Simulation summary

At the r²SCAN level, Pt5PdGe2Si [#38] shows a first-shell Si bond distance (max.) of 2.538 angstrom. At the PBE level, SnGeSi2O8 [#5] (under biaxial strain of +1.2% in the (100) plane) shows a first-shell Si bond distance (max.) of 1.642 angstrom and an out-of-plane strain normal to (100) of -0.520 %. According to PBEsol, indium pyrosilicate (In2Si2O7) [#12] (+2.4% uniaxial deformation along [100]) has a first-shell Si bond distance (max.) of 1.644 angstrom and an average transverse strain of -0.760 %. At the PBEsol level, SnGeSi10 [#8] (under biaxial strain of +1.2% in the (001) plane) shows a first-shell Si bond distance (max.) of 2.559 angstrom and an out-of-plane strain normal to (001) of -0.585 %. According to PBEsol, PtNiSi2 [#31] has a first-shell Si bond distance (max.) of 2.737 angstrom. At the PBE level, ordered Ge0.2Si0.8C [#8] (+3% uniaxial deformation along [010]) shows a first-shell Si bond distance (max.) of 1.934 angstrom and an average transverse strain of -0.452 %. At the PBEsol level, TiSi [Cmmm] (+0.8% uniaxial strain along [001]) shows a first-shell Si bond distance (max.) of 2.805 angstrom and an average transverse strain of -0.298 %. According to LDA, ordered Ge1.5Si1.5N4 [#5] (-2.4% uniaxial deformation along [001]) has a first-shell Si bond distance (max.) of 1.753 angstrom and an average transverse strain of 0.851 %.